Computed values

Sr<sub>5</sub>Cl<sub>2</sub>Br<sub>8</sub> in P4/n, no. 85 by r²SCAN+rVV10 → cell volume per atom 30.3 Å^3/atom
BaZrPCl in R3m, no. 160 by PW91 → formation energy from the elements -1.43 eV/atom
TiCrN<sub>2</sub> in R-3m, no. 166 by PET-OMat-S (machine-learned potential) → cell volume per atom 9.1 Å^3/atom
HfTiN2 in P4/mmm, -0.8% uniaxial strain along [110] by r2SCAN → calculated band gap 0.00 eV